short-circuited TiN(111)/wz-Zn<sub>0.67</sub>Mg<sub>0.33</sub>O(0001)/TiN(111) heterostructure with each electrode terminated by its N plane, 8 cation planes thick, ordered alloy with zigzag chains of the rarer cation, rock-salt TiN strained to fit the film, abrupt single-domain model by RPBE on r2SCAN+rVV10 geometries (remark: the same calculation in HSE06 missed its lab check; the electrode is strained by up to 6.1%; an electrode reconstructed; a band edge is near the Fermi level in r2SCAN+rVV10, so carriers may spill into the film) => electron barrier (interface that the polarization points away from) 0.15 eV, electron barrier (interface that the polarization points toward) 0.88 eV, hole barrier (interface that the polarization points away from) 1.67 eV, hole barrier (interface that the polarization points toward) 0.94 eV
wurtzite Al<sub>0.67</sub>Sc<sub>0.33</sub>N (0001) film sandwiched between short-circuited SrO-terminated SrMoO<sub>3</sub>(001) electrodes, 8 cation planes thick, ordered alloy with zigzag chains of the rarer cation, cubic perovskite SrMoO3 strained to fit the film, abrupt single-domain model by LDA on r2SCAN+rVV10 geometries (remark: the same calculation in HSE06 missed its lab check; an electrode reconstructed; sensitive to spin; carriers spilled into the film in r2SCAN+rVV10, so barriers and fields reflect a pinned band edge, not the interface) => electron barrier (interface that the polarization points away from) 1.51 eV, electron barrier (interface that the polarization points toward) -0.84 eV, hole barrier (interface that the polarization points away from) 0.22 eV, hole barrier (interface that the polarization points toward) 2.57 eV
a shorted capacitor of polar (Pca21) Hf0.5Zr0.5O2 (001) between VN(110) electrodes, 8 cation planes thick, ordered alloy, rock-salt VN strained to fit the film, single domain, polarization counted from cubic fluorite by PBEsol with a finer k-mesh on r2SCAN+rVV10 geometries (remark: the same calculation in HSE06 missed its lab check; the electrode is strained by up to 6.4%; an electrode reconstructed; an interface reacted) => electron barrier (interface that the polarization points away from) 1.68 eV, electron barrier (interface that the polarization points toward) 1.40 eV, hole barrier (interface that the polarization points away from) 2.37 eV, hole barrier (interface that the polarization points toward) 2.66 eV
short-circuited SrRuO<sub>3</sub>/PbTiO<sub>3</sub>/SrRuO<sub>3</sub> (001) capacitor with a tetragonal P4mm film and SrO-terminated electrodes, 17 cation planes thick, ending in TiO2, at -3% biaxial strain, cubic perovskite SrRuO3 strained to fit the film, abrupt single-domain model by LDA on r2SCAN+rVV10 geometries (remark: the same calculation in HSE06 missed its lab check; sensitive to spin; carriers spilled into the film in r2SCAN+rVV10, so barriers and fields reflect a pinned band edge, not the interface) => electron barrier (interface that the polarization points away from) 1.77 eV, electron barrier (interface that the polarization points toward) -0.54 eV, hole barrier (interface that the polarization points away from) -0.16 eV, hole barrier (interface that the polarization points toward) 2.15 eV
a shorted capacitor of tetragonal (P4mm) BaTiO3 (001) between SrO-ended SrRuO3(001) electrodes, 13 cation planes thick, ending in TiO2, cubic perovskite SrRuO3 strained to fit the film, abrupt single-domain model by PBEsol on r2SCAN+rVV10 geometries (remark: the same calculation in HSE06 missed its lab check; a band edge may be pinned at the Fermi level) => electron barrier (interface that the polarization points away from) 0.76 eV, electron barrier (interface that the polarization points toward) 0.26 eV, hole barrier (interface that the polarization points away from) 1.04 eV, hole barrier (interface that the polarization points toward) 1.53 eV
Rh(001)/P4mm-BaTiO<sub>3</sub>(001)/Rh(001) junction in short circuit, 16 cation planes thick, ending in TiO2 below and BaO above, fcc Rh strained to fit the film, abrupt single-domain model, polarized toward the top interface by PBEsol on r2SCAN+rVV10 geometries (remark: the same calculation in HSE06 missed its lab check) => electron barrier (interface that the polarization points away from) 0.31 eV, electron barrier (interface that the polarization points toward) 0.63 eV, hole barrier (interface that the polarization points away from) 1.52 eV, hole barrier (interface that the polarization points toward) 1.20 eV
short-circuited Al(111)/wurtzite AlN(0001)/Al(111) capacitor, 6 cation planes thick, fcc Al strained to fit the film, abrupt single-domain model by PBEsol on r2SCAN+rVV10 geometries (remark: the same calculation in HSE06 missed its lab check; the film is so thin that its interfaces distort its middle; an electrode reconstructed) => electron barrier (interface that the polarization points away from) 1.83 eV, electron barrier (interface that the polarization points toward) 1.91 eV, hole barrier (interface that the polarization points away from) 2.39 eV, hole barrier (interface that the polarization points toward) 2.31 eV
short-circuited TiN(111)/wz-Al<sub>0.67</sub>Sc<sub>0.33</sub>N(0001)/TiN(111) heterostructure with each electrode terminated by its Ti plane, 8 cation planes thick, ordered alloy with zigzag chains of the rarer cation, rock-salt TiN strained to fit the film, abrupt single-domain model, with 1/3 N removed for each outermost cation at its top interface, polarized away from the top interface by RPBE on r2SCAN+rVV10 geometries (remark: the same calculation in HSE06 missed its lab check; the electrode is strained by up to 5.6%) => electron barrier (interface that the polarization points away from) 0.36 eV, electron barrier (interface that the polarization points toward) 1.65 eV, hole barrier (interface that the polarization points away from) 2.69 eV, hole barrier (interface that the polarization points toward) 1.40 eV
a shorted capacitor of wurtzite AlN (0001) between B-ended ZrB2(0001) electrodes, 8 cation planes thick, AlB2-type ZrB2 strained to fit the film, abrupt single-domain model by PBEsol on r2SCAN+rVV10 geometries (remark: the same calculation in HSE06 missed its lab check) => electron barrier (interface that the polarization points away from) 1.68 eV, electron barrier (interface that the polarization points toward) 3.00 eV, hole barrier (interface that the polarization points away from) 2.59 eV, hole barrier (interface that the polarization points toward) 1.26 eV
Pd(001)/P4mm-KNbO<sub>3</sub>(001)/Pd(001) junction in short circuit, 17 cation planes thick, ending in KO, fcc Pd strained to fit the film, abrupt single-domain model by HSE06 band edges on the r2SCAN+rVV10 line-up (remark: this method missed its lab check) => electron barrier (interface that the polarization points away from) 1.78 eV, electron barrier (interface that the polarization points toward) 0.99 eV, hole barrier (interface that the polarization points away from) 1.13 eV, hole barrier (interface that the polarization points toward) 1.92 eV
a shorted capacitor of wurtzite AlN (0001) between Si-ended CoSi2(001) electrodes, 8 cation planes thick, fluorite-type CoSi2 strained to fit the film, abrupt single-domain model by HSE06 band edges on the r2SCAN+rVV10 line-up (remark: this method missed its lab check; an electrode reconstructed) => electron barrier (interface that the polarization points away from) 1.61 eV, electron barrier (interface that the polarization points toward) 2.79 eV, hole barrier (interface that the polarization points away from) 4.08 eV, hole barrier (interface that the polarization points toward) 2.90 eV
ferroelectric Pca2_1 Hf<sub>0.5</sub>Zr<sub>0.5</sub>O<sub>2</sub>(001) film sandwiched between Mo(110) electrodes under short-circuit conditions, 8 cation planes thick, ordered alloy, bcc Mo strained to fit the film, abrupt single-domain model, polarization counted from cubic fluorite, with Al in place of all the outermost cations and 1/2 O removed for each outermost cation at its top interface, polarized away from the top interface by RPBE on r2SCAN+rVV10 geometries (remark: the same calculation in HSE06 missed its lab check) => electron barrier (interface that the polarization points away from) 2.49 eV, electron barrier (interface that the polarization points toward) 1.29 eV, hole barrier (interface that the polarization points away from) 1.66 eV, hole barrier (interface that the polarization points toward) 2.86 eV